DFT results

Compound; Symmetry; Case; Method; Remark; Result
SnBiSbS4; -; sheet; DFT-LDA; doubtful; IP 6.05 eV
TaTiCo4Al2; P4/mmm; 1 + 1 superlattice; revPBE; -; "density of states within about 0.4 eV of the Fermi energy 0.727 states/eV per atom; spin polarization around the Fermi energy 7.94 %"
ZrHfCN; P4/mmm, tetragonal; -; DFT (PBEsol); -; volume per atom 12.0 Å3/atom
PdPtAu2; P-6m2, hexagonal; superlattice period 1 + 1; DFT-LDA; -; "mass per unit volume 18.51 g/cm3; ⟨dNN⟩ 2.770 Å; unit cell dimension a 2.770 Å; c 9.389 Å; mean interatomic distance between platinum and its 12 nearest neighbouring atoms 2.820 Å; mean interatomic distance between palladium and its 12 nearest neighbouring atoms 2.790 Å"
CdZn3SeSTe2; P3m1; 2 + 2 superlattice; DFT-LDA; -; "mass per unit volume 5.651 g/cm3; ⟨dNN⟩ 2.467 Å; unit cell dimension a 4.090 Å; c 27.37 Å; mean interatomic distance between selenium and its 4 nearest neighbouring atoms 2.474 Å; mean interatomic distance between sulfur and its 4 nearest neighbouring atoms 2.420 Å"
TaW3; R-3m; -; PET-OMAD-S (machine-learned potential); -; volume per atom 16.1 Å3/atom
KLaTiRuO6; P4/mmm, tetragonal; superlattice period 2 + 2; MACE-MPA-0 (machine-learned potential); -; bulk elastic modulus 172 GPa
TiNiCo2Si2; Pmc21; 1 + 1 superlattice; DFT (PBE); doubtful: it includes the strain energy of another functional's geometry; formation energy from the elements -0.57 eV/atom
TaAg; P4/nmm, tetragonal; -; DFT (PBEsol); -; volume per atom 17.3 Å3/atom
MgI2; -; sheet; hybrid DFT (HSE06); -; electron affinity χ 2.43 eV
CuAu-ordered Al0.5Ga0.5N; -; superlattice period 1 + 1; DFT (PBE); -; volume per atom 11.4 Å3/atom
PtPdSi2; Pmc21, orthorhombic; -; optB88-vdW; -; density of states within about 0.4 eV of the Fermi energy 0.261 states/eV per atom
Ga2AsP; P-4m2; 2 + 2 superlattice; GFN1-xTB (tight binding); -; ΘD (elastic) 315.1 K
LaBiTe2F2; P3m1, trigonal; superlattice period 2 + 2; WC; -; computed E_gap 0.58 eV
TiCrCoNiSb2; R3m, rhombohedral; superlattice period 1 + 1; DFT (PBE); -; net magnetic moment μ 0.50 μ_B/atom
chromium diselenide (CrSe2); -; sheet, parallel bilayer, Se-on-Cr stacking; rVV10; -; work function φ 5.71 eV